Computed values

1. trigonal In2Bi2Te5 in P-3m1, trigonal: rVV10 lowest optical phonon at the zone centre (negative if imaginary) 25.36 cm⁻¹